Simulation summary

orthorhombic SrLaInO4 (Pca2_1); r²SCAN; shortest In–O bond length: 2.15 angstrom; shortest La–O bond length: 2.38 angstrom; shortest Sr–O bond length: 2.41 angstrom
orthorhombic CaMg2Zn10 (Fmmm); r²SCAN; shortest Zn–Zn distance: 2.57 angstrom; shortest Mg–Zn bond length: 2.69 angstrom; shortest Ca–Zn bond length: 3.17 angstrom
hexagonal TmIr3B2 (P6/mmm); r²SCAN; shortest Ir–B bond length: 2.21 angstrom; shortest Tm–Tm distance: 3.11 angstrom
orthorhombic K2LiMnBr5 (Cmc2_1); r²SCAN+U+rVV10; shortest Li–Br bond length: 2.49 angstrom; shortest Mn–Br bond length: 2.50 angstrom; shortest K–Br bond length: 3.21 angstrom
SrPaCl6 (R-3); r²SCAN+rVV10; shortest Pa–Cl bond length: 2.65 angstrom; shortest Sr–Cl bond length: 2.89 angstrom
LaNiAuAl2 (P4/nmm); r²SCAN; shortest Ni–Al bond length: 2.42 angstrom; shortest Au–Al bond length: 2.61 angstrom; shortest La–Ni bond length: 3.23 angstrom
Cs3Pb4F12 (Im-3m); r²SCAN; shortest Pb–F bond length: 2.38 angstrom; shortest Cs–F bond length: 3.20 angstrom
tetragonal MgHfAuIn (P4mm); r²SCAN; shortest Mg–Au bond length: 2.80 angstrom; shortest Hf–Au bond length: 2.92 angstrom; shortest Hf–In bond length: 3.10 angstrom
monoclinic Li4CoSnO6 (C2); r²SCAN+U; shortest Co–O bond length: 1.89 angstrom; shortest Li–O bond length: 1.98 angstrom; shortest Sn–O bond length: 2.06 angstrom
Ba2MgThS5 (Cmc21); r²SCAN+rVV10; shortest Mg–S bond length: 2.40 angstrom; shortest Th–S bond length: 2.78 angstrom; shortest Ba–S bond length: 3.06 angstrom
hexagonal Ba2Au2AsP (P-6m2); r²SCAN+rVV10; shortest Au–As bond length: 2.59 angstrom; shortest Au–P bond length: 2.59 angstrom; shortest Ba–Au bond length: 3.41 angstrom
triclinic C14H11GdN2O11 (P-1); r²SCAN+rVV10; shortest H–O bond length: 0.97 angstrom; shortest H–C bond length: 1.08 angstrom; shortest C–O bond length: 1.22 angstrom; shortest N–C bond length: 1.33 angstrom; shortest C–C distance: 1.38 angstrom; shortest Gd–O bond length: 2.37 angstrom
tetragonal AgGa2Sn2 (P4/mbm); r²SCAN; shortest Ga–Ga distance: 2.60 angstrom; shortest Ag–Ga bond length: 2.78 angstrom; shortest Ga–Sn bond length: 2.87 angstrom
hexagonal AgAu5Zn3 (P6_3/mcm); r²SCAN; shortest Au–Zn bond length: 2.59 angstrom; shortest Ag–Ag distance: 2.81 angstrom; shortest Au–Au distance: 2.81 angstrom
trigonal Ce2PuO6 (P-3m1); r²SCAN; shortest Pu–O bond length: 2.33 angstrom; shortest Ce–O bond length: 2.34 angstrom
MnInCrSe3 (Cmcm); r²SCAN; shortest Mn–Se bond length: 2.45 angstrom; shortest Cr–Se bond length: 2.58 angstrom; shortest In–Se bond length: 3.05 angstrom